DFT results

PBEsol on HSE06 geometries gives titanium incorporated on the zirconium sublattice paired with carbon incorporated on the oxygen sublattice in monoclinic ZrO2 (charge +1, spin 1/2, on the O site with 3 Zr at a mean 2.09 Å, about C1 symmetry, nucleus: Zr with 6 O at 2.04 to 2.28 Å and 1 C at 2.69 Å, 2.69 Å from the atom with the most spin) (remark: hardly checked against measurements for such a metal; this charge is never the stable one; the isotropic part is numerically unsure by about 3 MHz; the isotropic part lacks core polarization) an isotropic component of the ⁹¹Zr hyperfine tensor of -6.18 MHz.